Calculated properties

We ran DFT-PBE on rhombohedral In<sub>2</sub>Sc<sub>2</sub>LaN<sub>5</sub> (#160) (on the lattice of YSc2In2N5) and found that its hole mass (harmonic mean over directions) is 0.606 m_e.

When rhombohedral NbBiLi<sub>2</sub>O<sub>6</sub> (#146) (+1.5% uniaxial strain along [0001], other dimensions held) is calculated with DFT (LDA) (remark: doubtful), the hole mass (harmonic mean over directions) is 2.454 m_e.

We ran r2SCAN+rVV10 on tetragonal Sn<sub>3</sub>MgO<sub>4</sub> (#99) (remark: doubtful) and found that its hole mass (harmonic mean over directions) is 0.925 m_e.

When monoclinic Ta<sub>2</sub>ScYO<sub>8</sub> (#3) is calculated with AM05, the hole mass (harmonic mean over directions) is 2.432 m_e.

When tetragonal Sn<sub>2</sub>HfBa<sub>3</sub>O<sub>9</sub> (#123) is calculated with DFT-PBE, the hole mass (harmonic mean over directions) is 1.408 m_e.

When scheelite-type silver(I) perrhenate (+3.6% biaxial strain in the (100) plane, other dimensions held) is calculated with DFT (r2SCAN) (remark: doubtful), the hole mass (harmonic mean over directions) is 2.505 m_e.

We ran DFT-PBE on cubic Ca<sub>3</sub>NSb (#221) (remark: doubtful: the gap is so narrow that the bands may be inverted) and found that its hole mass (harmonic mean over directions) is 0.131 m_e.

When tetragonal Ag<sub>2</sub>CaGeO<sub>4</sub> (#121) (+0.8% uniaxial strain along [100]) is calculated with DFT-PBEsol (remark: doubtful), the hole mass (harmonic mean over directions) is 2.566 m_e.

We ran DFT (LDA) on rhombohedral NbTaLi<sub>2</sub>O<sub>6</sub> (#146) (+1.2% uniaxial strain along [0001]) and found that its hole mass (harmonic mean over directions) is 2.551 m_e, its energy relative to the unstrained cell is 1.014 meV/atom and its uniaxial stress, positive in tension is 2.662 GPa.

When tetragonal Al<sub>2</sub>Ga<sub>2</sub>PSb<sub>3</sub> (#115) is calculated with DFT-PBE, the hole mass (harmonic mean over directions) is 0.103 m_e.

When orthorhombic Zn<sub>2</sub>SnO<sub>4</sub> (dizinc stannate) (#55) (+1% biaxial strain in the (001) plane) is calculated with LAK (remark: doubtful), the hole mass (harmonic mean over directions) is 2.311 m_e.

When a nanosheet of Pb<sub>3</sub>GeSSe<sub>2</sub>Te (+0.75% uniaxial strain along a shortest lattice vector) is calculated with DFT-PBEsol, the hole mass (harmonic mean over directions) is 0.266 m_e.

When orthorhombic TiSiO<sub>4</sub> (titanium orthosilicate) (#65) is calculated with DFT-PBEsol, the hole mass (harmonic mean over directions) is 1.783 m_e, the shear modulus (Hill average) is 149.6 GPa, the Young's modulus (Hill average) is 375.8 GPa, the Poisson's ratio (Hill average) is 0.256 and the longitudinal speed of sound in a polycrystal is 10.36 km/s.

When Mo2SSe3 (P-3m1) (-1.5% biaxial strain in the (0001) plane) is calculated with GFN1-xTB (tight binding) (remark: doubtful: it relaxed to a cell whose proportions differ from the given one's by over 8%), the hole mass (harmonic mean over directions) is 1.096 m_e, the energy relative to the unstrained cell is 4.544 meV/atom and the mean in-plane stress, positive in tension is -2.537 GPa.

When tetragonal TiCaSrO<sub>4</sub> (#107) (-3% biaxial strain in the (001) plane) is calculated with RPBE, the hole mass (harmonic mean over directions) is 1.436 m_e.

We ran DFT-PBEsol on rhombohedral Al<sub>2</sub>Ga<sub>2</sub>AsSb<sub>3</sub> (#160) (remark: doubtful: the gap is so narrow that the bands may be inverted) and found that its hole mass (harmonic mean over directions) is 0.090 m_e.

We ran DFT-PBEsol on tetragonal Hf<sub>2</sub>PbCaO<sub>6</sub> (#123) (remark: doubtful) and found that its hole mass (harmonic mean over directions) is 0.519 m_e.

We ran DFT (LDA) on Ge5STe4 (Cm) (-1.2% biaxial strain in the (001) plane) and found that its hole mass (harmonic mean over directions) is 0.293 m_e.

When Li2CdSnS4 (Pmn21) (-1.5% biaxial strain in the (010) plane) is calculated with DFT-PBE, the hole mass (harmonic mean over directions) is 0.801 m_e, the energy relative to the unstrained cell is 2.432 meV/atom and the mean in-plane stress, positive in tension is -1.032 GPa.

We ran PBE+D3(BJ) on trigonal ordered In<sub>0.5</sub>Ga<sub>0.5</sub>Se (#164) and found that its hole mass (harmonic mean over directions) is 0.139 m_e, its shear modulus (Hill average) is 16.00 GPa, its Young's modulus (Hill average) is 40.35 GPa, its elastic constant C11 is 73.87 GPa and its elastic constant C12 is 22.40 GPa.

We ran DFT-PBEsol on TaNbSb2O10 (Pm) (-0.75% biaxial strain in the (100) plane) and found that its hole mass (harmonic mean over directions) is 1.871 m_e, its energy relative to the unstrained cell is 2.104 meV/atom and its mean in-plane stress, positive in tension is -2.976 GPa.

When monoclinic CuC<sub>5</sub>N<sub>3</sub>H<sub>4</sub>S (#4) (at 6 GPa) is calculated with PBE+D3(BJ) (remark: doubtful), the hole mass (harmonic mean over directions) is 1.428 m_e.

When ScInAlN3 (P3m1) (-2.25% biaxial strain in the (10-10) plane) is calculated with DFT (LDA), the hole mass (harmonic mean over directions) is 0.684 m_e and the mean in-plane stress, positive in tension is -11.42 GPa.

When monoclinic PtZrS<sub>4</sub> (#10) (-0.75% biaxial strain in the (100) plane) is calculated with r2SCAN+D3(BJ), the hole mass (harmonic mean over directions) is 0.640 m_e, the energy relative to the unstrained cell is 1.166 meV/atom and the mean in-plane stress, positive in tension is -1.158 GPa.

When trigonal ordered Ga<sub>0.5</sub>Al<sub>0.5</sub>Sb (#156) (-0.75% uniaxial strain along [11-20]) is calculated with DFT-PBEsol (remark: doubtful: the gap is so narrow that the bands may be inverted), the hole mass (harmonic mean over directions) is 0.082 m_e.

When monoclinic Mg<sub>4</sub>Pb<sub>4</sub>S<sub>7</sub>Se (#8) (-0.5% biaxial strain in the (100) plane) is calculated with WC, the hole mass (harmonic mean over directions) is 0.366 m_e.

We ran DFT-PBE on monoclinic Ti<sub>2</sub>PbBaO<sub>6</sub> (#6) (-1% biaxial strain in the (001) plane) and found that its hole mass (harmonic mean over directions) is 0.602 m_e.

When orthorhombic ordered W<sub>0.25</sub>Mo<sub>0.75</sub>Se<sub>2</sub> (#44) is calculated with PBE+D3(BJ), the hole mass (harmonic mean over directions) is 0.927 m_e.

We ran DFT-PBEsol on Pb2SnTiO6 (Amm2) (remark: doubtful) and found that its hole mass (harmonic mean over directions) is 0.658 m_e.

When monoclinic NbTaY<sub>2</sub>O<sub>8</sub> (#5) is calculated with DFT (LDA), the hole mass (harmonic mean over directions) is 1.797 m_e.

We ran DFT (r2SCAN) on rhombohedral Al<sub>2</sub>Mg<sub>3</sub>S<sub>6</sub> (#146) and found that its hole mass (harmonic mean over directions) is 2.116 m_e.

When WMoSe2Te2 (P3m1) (+1.5% biaxial strain in the (0001) plane) is calculated with PBE+D3(BJ), the hole mass (harmonic mean over directions) is 0.918 m_e, the energy relative to the unstrained cell is 5.489 meV/atom and the mean in-plane stress, positive in tension is 2.696 GPa.